At the r²SCAN+U level, AlH$_{2}$NiO$_{4}$ (Pmc2$_{1}$, #26) (remark: the magnetic order is undecided) shows a net magnetic moment μ of 0.0 μB/atom.

At the r²SCAN+rVV10 level, MoNPSe$_{3}$ (Pmc2$_{1}$, #26) shows a net magnetic moment μ of 0.0 μB/atom.

At the r²SCAN+U level, SrCo2GeO6 (C2/m) shows a net magnetic moment μ of 0.0 μB/atom.

At the HSE06 level, Ge$_{2}$O$_{6}$Si (Pbcn, #60) shows a net magnetic moment μ of 0.0 μB/atom.

At the r2SCAN level, Ga$_{3}$Ge$_{2}$ (I4/mmm, #139) shows a net magnetic moment μ of 0.0 μB/atom.

According to r²SCAN+U, Cu$_{2}$FeO$_{7}$Rh$_{3}$ (P-1, #2) has a net magnetic moment μ of 0.0 μB/atom.

According to r²SCAN+rVV10, MoTe$_{5}$Ti$_{2}$V (P-1, #2) has a net magnetic moment μ of 0.0 μB/atom.

According to r²SCAN+rVV10, PdSb$_{2}$ (Pnnm, #58) has a net magnetic moment μ of 0.0 μB/atom.

According to r²SCAN+U+rVV10, BiCo$_{2}$Se$_{5}$Y (P2$_{1}$/m, #11) has a net magnetic moment μ of 0.0 μB/atom.

According to r2SCAN, Cu$_{4}$O$_{4}$Ta (P1, #1) has a net magnetic moment μ of 0.0 μB/atom.

According to r²SCAN+rVV10, BiO$_{6}$Y$_{3}$ (Ia-3, #206) has a net magnetic moment μ of 0.0 μB/atom.

At the r2SCAN level, GeTaN3 (Pmn21) shows a net magnetic moment μ of 0.0 μB/atom.

According to r2SCAN, La$_{3}$MoO$_{6}$ (P-1, #2) has a net magnetic moment μ of 0.3 μB/atom.

At the r2SCAN level, Cd$_{4}$In$_{8}$Pt$_{5}$ (Amm2, #38) shows a net magnetic moment μ of 0.0 μB/atom.

At the r2SCAN level, BIr$_{6}$Zr$_{2}$ (Fm-3m, #225) shows a net magnetic moment μ of 0.0 μB/atom.

According to r2SCAN, CCr$_{6}$Ga$_{2}$GeN$_{2}$ (Cmcm, #63) has a net magnetic moment μ of 0.0 μB/atom.

At the r2SCAN level, BiFO$_{3}$Ru (Cc, #9) shows a net magnetic moment μ of 0.0 μB/atom.

According to r2SCAN, HfMn$_{4}$Nb (P6$_{3}$mc, #186) has a net magnetic moment μ of 0.0 μB/atom.

At the r²SCAN+U level, LiMn$_{2}$O$_{4}$ (P4$_{3}$32, #212) shows a net magnetic moment μ of 0.3 μB/atom.

At the r²SCAN+rVV10 level, Ge4Te (Cmcm) shows a net magnetic moment μ of 0.0 μB/atom.

According to PBEsol, Au$_{3}$Ir$_{2}$ (P4/nmm, #129) has a net magnetic moment μ of 0.0 μB/atom.

At the r2SCAN level, Ni$_{4}$PdPt (P4/mmm, #123) shows a net magnetic moment μ of 0.7 μB/atom.

According to r2SCAN, BaKSb (F-43m, #216) has a net magnetic moment μ of 0.0 μB/atom.

At the r2SCAN level, Al$_{5}$Mo$_{3}$Ti$_{2}$ (Pmmm, #47) shows a net magnetic moment μ of 0.0 μB/atom.

At the r²SCAN+rVV10 level, CoInIrS$_{4}$ (Cm, #8) shows a net magnetic moment μ of 0.1 μB/atom.

At the r2SCAN level, CaMn$_{3}$Sc$_{5}$ (P2/m, #10) shows a net magnetic moment μ of 0.2 μB/atom.

According to r2SCAN, AlAs$_{3}$Ca$_{3}$ (Cmce, #64) has a net magnetic moment μ of 0.0 μB/atom.

According to r2SCAN, C$_{20}$FeTaTi$_{18}$ (I4/m, #87) (remark: the magnetic order is undecided) has a net magnetic moment μ of 0.0 μB/atom.

According to r2SCAN, LaMg3N3 (C2/m) has a net magnetic moment μ of 0.0 μB/atom.

According to r2SCAN, Ge$_{2}$N$_{5}$TiZr (Cmcm, #63) (remark: the magnetic order is undecided) has a net magnetic moment μ of 0.1 μB/atom.

At the r2SCAN level, Hf$_{2}$Si (Fddd, #70) shows a net magnetic moment μ of 0.0 μB/atom.

At the r²SCAN+rVV10 level, F$_{6}$NiTi (P-31m, #162) (remark: the magnetic order is undecided) shows a net magnetic moment μ of 0.2 μB/atom.